Calculated properties

Task: estimate the r2SCAN+D4 result for Ga$_2$In$_3$N$_5$ (R3m).
Answer: formation energy -0.3 eV per atom

Q: What does PET-OMat-S (machine-learned potential) give for In$_3$MnZr (P2/m) (remark: not the ground state)?
A: The formation energy is 0.0 eV per atom.

Task: estimate the r2SCAN result for Lu12AsPS8 (Amm2).
Answer: formation energy -1.8 eV per atom

Task: estimate the PBEsol result for CdSn$_5$Te$_6$ (C2/m).
Answer: formation energy -0.3 eV per atom

Q: What does r2SCAN+D3(BJ)+SOC give for AgY$_5$ (P4/mmm)?
A: The formation energy is -0.1 eV per atom.

Task: estimate the LDA result for Zn$_6$Mg$_2$Cs$_2$AsP$_5$ (Fmm2) (remark: doubtful: it includes the strain energy of another functional's geometry).
Answer: formation energy -0.4 eV per atom

Task: estimate the vdW-DF result for Ti$_2$Zr$_3$O$_5$ (C2/m) (remark: doubtful: it includes the strain energy of another functional's geometry).
Answer: formation energy -2.6 eV per atom

Task: estimate the LDA result for NbCu2Zn3 (P4/mmm) (remark: doubtful: it includes the strain energy of another functional's geometry).
Answer: formation energy -0.1 eV per atom

Q: What does MACE-MPA-0 (machine-learned potential) give for Zr$_3$Sc$_6$S$_2$O (C2/m)?
A: The formation energy is -1.0 eV per atom.

Q: What does revTPSS give for a nanosheet of Cr$_2$Se$_2$ClI (Pmm2) (1 monolayer) (remark: doubtful: it includes the strain energy of another functional's geometry)?
A: The formation energy is -0.7 eV per atom.

Task: estimate the r2SCAN+SOC result for Y$_5$N (R-3m) (remark: doubtful: it includes the strain energy of another functional's geometry).
Answer: formation energy -0.6 eV per atom

Q: What does PBEsol give for Mn4Ir2Rh4Pt2Al3Ga (Fmm2)?
A: The formation energy is -0.6 eV per atom.

Task: estimate the MACE-MPA-0 (machine-learned potential) result for TiNi3Al6 (Amm2).
Answer: formation energy -0.4 eV per atom

Q: What does LDA give for AuAg$_7$Ge$_2$Sb (Cm) (remark: doubtful: it includes the strain energy of another functional's geometry)?
A: The formation energy is 0.1 eV per atom.

Task: estimate the HSE06 result for FeOsP$_2$ (Pmc2$_1$).
Answer: formation energy -0.3 eV per atom

Task: estimate the PBEsol result for Ni$_2$PtB (Cmcm).
Answer: formation energy -0.3 eV per atom

Task: estimate the AM05 result for NiScP (Pnma) (remark: doubtful: it includes the strain energy of another functional's geometry).
Answer: formation energy -1.3 eV per atom

Task: estimate the HSE06 result for Ga$_7$N$_4$P$_3$ (R3m).
Answer: formation energy -0.3 eV per atom

Task: estimate the LDA result for AlMoSb (I4mm) (remark: doubtful: it includes the strain energy of another functional's geometry).
Answer: formation energy -0.2 eV per atom

Task: estimate the PBEsol result for Fe$_2$Ge (I4/mmm).
Answer: formation energy -0.1 eV per atom

Q: What does BEEF-vdW give for Ta2TiO6 (Cm) (remark: doubtful: it includes the strain energy of another functional's geometry)?
A: The formation energy is -2.8 eV per atom.

Task: estimate the r2SCAN+rVV10 result for a nanosheet of TeP$_2$O$_6$F$_2$ (P-3) (1 monolayer) (remark: doubtful: it includes the strain energy of another functional's geometry).
Answer: formation energy -2.1 eV per atom

Task: estimate the optB86b-vdW result for Ga$_2$HgS$_2$Se$_2$ (C2).
Answer: formation energy -0.6 eV per atom

Q: What does LAK give for ZnCdSn2O6 (R3) (remark: doubtful: it includes the strain energy of another functional's geometry)?
A: The formation energy is -1.8 eV per atom.

Q: What does r2SCAN give for ZrNb4TaGe4 (P4/m)?
A: The formation energy is -0.5 eV per atom.

Task: estimate the r2SCAN result for NdIr₂Ge₂ (P4/nmm, No. 129) (remark: doubtful: the cell isn't fully relaxed).
Answer: formation energy -0.8 eV per atom

Q: What does HSE06 give for AgBC$_4$PN$_3$ (R3m)?
A: The formation energy is 0.4 eV per atom.

Q: What does r2SCAN give for Hf$_4$GeSi (I422)?
A: The formation energy is -0.8 eV per atom.

Task: estimate the vdW-DF-C09 result for LiRbCsSb (P2$_1$/m) (remark: doubtful: it includes the strain energy of another functional's geometry).
Answer: formation energy -0.6 eV per atom

Task: estimate the LDA result for KPbBr3 (Cmcm) (remark: doubtful: it includes the strain energy of another functional's geometry).
Answer: formation energy -1.5 eV per atom

Q: What does PBEsol give for GaAgPd$_2$ (P4/mmm)?
A: The formation energy is -0.5 eV per atom.

Q: What does r2SCAN give for Ga6AlBP4Sb4 (Cm)?
A: The formation energy is -0.2 eV per atom.